Computed values

Si2H6 adsorbed on Si-terminated NbSi2(10-12) precovered with 5.2 I per nm², 1.53 nm² cell by rev-vdW-DF2 (remark: a rough estimate, and no saddle) -> E_pen through the adlayer (relative to the gas phase) 0.16 eV
H₂ adsorbed on Ru(0001) with an O precoverage of 11.8 nm⁻², supercell area of 1.02 nm² by rev-vdW-DF2 (remark: a rough estimate, and no saddle) -> E_pen through the adlayer (relative to the gas phase) 0.26 eV
Ni(dmap)2 adsorbed on Ni-terminated δ-Ni2Si(100) (axes b < a < c) precovered with 5.1 I per nm², 1.57 nm² cell, dmap: 1-dimethylamino-2-propoxide by rev-vdW-DF2 (remark: a rough estimate, and no saddle) -> E_pen through the adlayer (relative to the gas phase) 0.82 eV
IrH(PF3)4 adsorbed on Si-terminated IrSi(011) (axes b < a < c) precovered with 5.1 Cl per nm², supercell area of 1.57 nm² by r2SCAN+rVV10//rev-vdW-DF2 (remark: a rough estimate, and no saddle) -> E_pen through the adlayer (relative to the gas phase) 0.28 eV